Computed values

HSE06 gives Sc2HfCdC in P4/mmm (on the lattice of Sc2HfInC) a calculated band gap of 0.00 eV.